DFT results

| Compound | Space group | Case | Theory | Remark | Atomic spin population (Voronoi partitioning) [electrons] |
|---|---|---|---|---|---|
| diamond cubic silicon | - | tellurium–tellurium complex (Te_{Si}–Te_{Si}), charge +1, spin 1/2, about C3v symmetry, nucleus: Si with 4 Si at 2.34 to 2.36 Å, 5.75 Å from the atom with the most spin, mean of 3 alike | PBEsol on HSE06 geometries | probably depends on the cell's size | 0.005 |
| 4H-SiC | P63mc | Ca on Si's site, 4H polytype, charge -1, spin 1/2, on the quasi-cubic site of Si, about Cs symmetry, nucleus: C with 3 Si at 1.84 to 1.86 Å and 1 Ca at 2.23 Å, with the most spin | r2SCAN on HSE06 geometries | - | 0.586 |
| hafnium oxide | Pca2₁ | carbon–carbon complex (C_{O}–C_{O}), charge -1, spin 1/2, on the O site with 4 Hf at a mean 2.18 Å and the O site with 4 Hf at a mean 2.18 Å, about C1 symmetry, nucleus: Hf with 6 O at 2.04 to 2.26 Å and 1 C at 2.45 Å, 3.55 Å from the atom with the most spin, mean of 2 alike | PBEsol on HSE06 geometries | the electron may be partly the host's own | 0.069 |